DFT-PBEsol gives the band of the antisymmetric C-H stretch of CH3 bonded to Si (3 modes per cell) at the reacting site after the step SiMe2(NMe2)2 → SiMe2(NMe2)* + NMe2* on bare monoclinic HfO2(-111) (1.3 nm² cell) (remark: the product may have lower forms) a d_avg of the bonds involved in the stretching mode of 1.103 angstrom. transition-state theory on r2SCAN+rVV10 gives the etch step (*O)2SiF2 + CF2(g) → (*O)SiF2-CF2-*O (CF2 inserting into the Si-O back bond; once the site has reacted with 1 HF) on amorphous SiO2 with 4.1 F per nm² (at a site with one Si that starts bonded to F at 1.56, F at 1.57, O at 1.60 and O at 1.60 Å, whose 1.60 Å bond breaks, 1.45 nm² cell) (remark: this method missed its lab check on barriers; one patch of a glass that a learned potential made; one site of one small amorphous model; the surface is metastable, as it has a lower form) a log10 of the reaction rate per free site in s⁻¹ from the gas phase at 1 Torr and 25 °C of -4.4, a log10 of the reaction rate per free site in s⁻¹ from the gas phase at 1 Torr and 250 °C of -2.1, a log10 of the reaction rate per free site in s⁻¹ from the gas phase at 1 Torr and 600 °C of -0.8, a log base 10 of the per-second reaction rate constant of the adsorbed species at 25 °C of 1.7, a log base 10 of the per-second reaction rate constant of the adsorbed species at 250 °C of 5.5 and a log base 10 of the per-second reaction rate constant of the adsorbed species at 600 °C of 7.4. r2SCAN+rVV10 gives a rearranged OH-bearing amorphous Al2O3 slab with 0.9 Br atoms per nm² in place of OH (1.11 nm² cell) (remark: a rebuilt layer, which a real surface needn't reach; from a provisional projection; one patch of a glass that a learned potential made) a mean Br-Al ICOHP for added Br bonded to 1 Al of -6.98 eV and a ⟨ICOBI⟩(Br–Al), added Br, CN_Al = 1 of 0.91. RPBE on r2SCAN geometries predicts that a nickel-on-iridium substitution (NiIr) in IrSi in Pnma (remark: not checked against measurements) has a Ni impurity formation energy, referenced to bulk Ni and bulk Ir of 0.07 eV. HSE06 (relaxed in HSE06) gives a-In-Ga-Zn-O (In:Ga:Zn = 2:3:1) containing an Cl_i defect (remark: a learned potential made the glass; not checked against measurements; a lower hop is often missed; one hop doesn't show how mobile it is) a site-to-site σ of the lowest single-hop barrier, Cl moving in charge state -1 of 0.54 eV. DFT-r2SCAN predicts that interstitial bromine diffusion in Ti2N in P4_2/mnm (at the highest saddle for diffusion in three dimensions, Br next to 6 Ti and 3 N, host N displaced off the lattice sites) has an energy quantum of the softest of the three localised bromine vibrations with the host held fixed of 19 meV, an energy quantum of the second-highest of the three localised bromine vibrations with the host held fixed of 29 meV and a ħω_max of the three Br modes (fixed host) of 38 meV. DFT-r2SCAN predicts that an O atom (bonded to 1 In, 1 Ga and 2 Zn at 1.87 to 2.30 Å) in amorphous multicomponent oxide with In, Ga and Zn cations in a mole ratio of 1:1:2 (defect-free, quenched sample 7) (remark: such values missed their lab check; a learned potential made the glass) has a ¹⁷O quadrupole coupling C_Q (eQV_zz/h) of -3.17 MHz and an EFG asymmetry parameter η of 0.73. DD-PBE0 predicts that H_O (one H in an O vacancy) in amorphous In2O3, modelled in 150-atom cells (Fermi level at the conduction band minimum, against ½O2 and ½H2) (remark: a learned potential made the glass; not checked against measurements) has a root-mean-square deviation of the formation energy from its site average, charge +1 of 0.28 eV. transition-state theory with Eckart tunneling on PW6B95-D3(BJ)//ωB97X-D3(BJ) predicts that the gas-phase protolysis Si(CH3)3(OH) + H2O → Si(CH3)2(OH)2 + CH4 (remark: the same calculation in ωB97M-V missed its lab check on rates) has a log₁₀ of the rate coefficient in cm³ molecule⁻¹ s⁻¹ at 100 °C in the high-pressure limit of -39.0, a log₁₀ of the rate coefficient in cm³ molecule⁻¹ s⁻¹ at 200 °C in the high-pressure limit of -34.0, a log₁₀ of the rate coefficient in cm³ molecule⁻¹ s⁻¹ at 300 °C in the high-pressure limit of -30.6 and a log₁₀ of the rate coefficient in cm³ molecule⁻¹ s⁻¹ at 400 °C in the high-pressure limit of -28.2. DFT-r2SCAN gives an Al vacancy near the interface of a SiO2 layer on the polar faces of Al0.25Ga0.75N (5.9 Å into the Al0.25Ga0.75N from interface 1, the metal face, (0001), of Al0.25Ga0.75N against SiO2, at a site bonded to 4 N) (remark: one site in one model; not converged with the cell's size; an unsure charge correction; a broken-symmetry spin state; the same calculation in HSE06 missed its lab check) a Hubbard U of the defect level, U_eff, with q = -1 as the middle charge state of 0.55 eV. DFT-PBEsol predicts that Ru diffusion along the coincidence interface of Mo(110) with Ti-terminated TiN(111) (matched at 14:13 surface cells, rotated by 0.8°, TiN strained by 0.2% and -2.7%) (remark: the same calculation in r2SCAN missed its lab check; an idealized interface) has a [-111] diffusion activation energy, migration plus any defect formation of 3.88 eV and a [1-12] diffusion activation energy, migration plus any defect formation of 3.88 eV. harmonic transition-state theory on optB88-vdW//rev-vdW-DF2 predicts that Ir(CH2CHCH2)3* → Ir(CH2CHCH2)2* + CH2CHCH2* on CO-precovered Ir(111) (5.6 CO/nm²) (1.61 nm² cell) (remark: the same calculation in rev-vdW-DF2 missed its lab check on clean surfaces' barriers; the barrier may be too high, as the path starts above the reactants' lowest state; any barrier to entering the layer is left out; no saddle was found on the path; may be too fast, as any rise to the separated fragments isn't counted) has a log10 of the reactive uptake coefficient at 300 °C, excluding site blocking by the layer of 0.0. LC-ωPBE-D3(BJ)/SMD//B3LYP-D4 predicts that the aqueous cleavage of the Si-Si bond of SiH2(NH2)-SiH3 (a cluster model of silicon-rich nitride) by F⁻ (3 further explicit waters, etchant at 1 mol/L, associative path) (remark: this method missed its lab check) has a Gibbs free energy change for forming the third intermediate (adduct) from the isolated reactants at 25 °C of 32.9 kJ/mol, a Gibbs energy of the fourth transition state relative to the separated reactants (Si-Si breaks, 25 °C) of 64.1 kJ/mol, a free energy of intermediate INT4 relative to the separated reactants, cleaved bond and new group on the reacting centre, 25 °C of 23.5 kJ/mol, a G_rel (TS5, H transfer, 25 °C, zero at separated reactants) of 27.9 kJ/mol and a ΔGPC relative to isolated reactants (T = 25 °C) of -65.7 kJ/mol. DFT-r2SCAN predicts that Rh at the Σ5 (310)/[001] symmetric tilt GB in body-centred cubic Mo (one solute atom per 0.78 nm²) (remark: this method missed its lab check) has a segregation energy at the most stable site, relative to a substitutional site in bulk Mo (negative = favorable segregation) of -0.86 eV. HSE06 at r2SCAN's lattice predicts that C on N's site next to Sc on Al's site in wurtzite AlN in P63mc (charge +3, C1 symmetry, local vibrational mode: the only one, mainly a stretch of N-C) has a vibrational frequency in the harmonic approximation of 1239 1/cm. PBEsol on HSE06 geometries gives Mg on Ga's site next to interstitial H in zinc-blende GaAs in F-43m (charge -1, spin 1/2, about Cs symmetry, nucleus: As with 4 Ga at 2.44 to 2.46 Å, 5.73 Å from the atom with the most spin) (remark: this charge is never the stable one; not fully relaxed; the isotropic part lacks core polarization; in a test radical the isotropic part was over 25% off the all-electron value) a ⁷⁵As isotropic hyperfine coupling constant a_iso of 197 MHz and a ⁷⁵As anisotropic hyperfine constant b (A∥ = a + 2b) of 12.9 MHz. one-shot HSE06 on r2SCAN+rVV10 orbitals and geometries predicts that a free-standing (101) film of 8 cation layers cut from tetragonal (P42/nmc) ZrO2 (indexed on a 3.6 × 3.6 × 5.2 Å cell, with 4 × (O replaced by 2 F) on each face per 45 Å² cell) (remark: this method missed its lab check; it may have no barrier to the lower form; only metastable; the k-mesh can miss a band edge) has an ionization energy from the bulk VBM at the surface with the lower vacuum level of 9.03 eV. LDA on r2SCAN+rVV10 geometries gives Mg substituting for Hf at the 180° domain wall on (100) in ferroelectric orthorhombic (Pca2_1) Hf0.5Zr0.5O2 (with the tetragonal pattern reversed and the polar layers in register, cations ordered in planes that alternate along c, charge -2, defect at (0, 0, 0) of the non-polar parent's cell, one defect per 51 Å² of wall) (remark: not checked against measurements; uncorrected for its images' field, which can attract the wall) an absolute energy difference between the two domains of 0.005 eV. DFT-r2SCAN predicts that an O atom (bonded to 3 Ga; 2.60 Å from the defect) at an O vacancy (charge +2; the missing O was bonded to 2 Ga and 1 Zn; nearest metals Ga at 3.0 Å, Zn at 3.0 Å, Ga at 3.0 Å, Ga at 3.0 Å and Ga at 3.7 Å) in a-GaZnO (Ga:Zn = 1:1) (remark: such values missed their lab check; a learned potential made the glass; includes a lasting rearrangement of the glass) has a ¹⁷O quadrupole coupling C_Q (eQV_zz/h) of 4.07 MHz and an EFG asymmetry parameter η of 0.33. DFT-HSE06 predicts that Ga on La's site in rhombohedral LaAlO3 in R-3c has a lower end of the stable charge-state range of -2 e. DFT-r2SCAN predicts that an In atom (bonded to 5 O; 3.24 Å from the defect) at interstitial H (charge +1; as a hydroxyl; nearest metals Ga at 2.3 Å, Ga at 2.6 Å, In at 2.7 Å, Zn at 3.2 Å and In at 3.2 Å) in amorphous In-Ga-Zn oxide (In:Ga:Zn = 4:1:1) (remark: not checked against measurements; a learned potential made the glass; without the cell's charged background, about 0.2 eV higher per unit of positive charge; with the core hole its sign may differ) has an In 1s binding energy shift in the initial-state approximation, relative to the In mean in the pristine film of 0.09 eV and a defect-induced initial-state shift in the In 1s binding energy of the same atom of -0.14 eV. HSE06 ΔSCF on r2SCAN geometries predicts that an In atom (neighbours O at 2.01, 2.02, 2.11, 2.12 and 2.45 Å; nearest metal Ga at 3.04 Å) in a-InGaO (In:Ga = 1:1) (defect-free, quenched sample 7) (remark: not checked against measurements; a learned potential made the glass) has an In 3d chemical shift in binding energy, referenced to the average of all In sites in the defect-free film of 0.08 eV. r2SCAN ΔSCF on HSE06 geometries gives a Hf atom (bonded to 5 O at 1.97 to 2.09 Å; 3.8 Å from the defect's centre; 1.5 Å into the orthorhombic Hf0.5Zr0.5O2 from the interface) at an O vacancy with added N (charge +5; 1.0 Å into the amorphous SiO2 from the interface) in a stack of layer of (100)-oriented o-Hf0.5Zr0.5O2 with an amorphous SiO2 underlayer (remark: atoms' shifts narrowly missed their lab check; one small model of the interface; the alloy is an ordered stand-in; includes a wider rearrangement of the stack; atoms move off their sites; the passivant doesn't stay bonded at the defect; the frozen core made Hf's shifts 21% too large in test molecules) a Hf 4f core-level shift from the average line within undefected orthorhombic-phase Hf0.5Zr0.5O2 of 0.99 eV. r2SCAN on HSE06 geometries predicts that a carbon–hydrogen defect pair (C_Ge–H_i) in diamond-cubic Ge (at the measured lattice, charge 0, spin 1/2, about C3v symmetry) has a net unpaired spin on all carbon atoms combined of 0.07 electrons, a net unpaired spin on all germanium atoms combined of 0.80 electrons and a net unpaired spin on all hydrogen atoms combined of 0.13 electrons.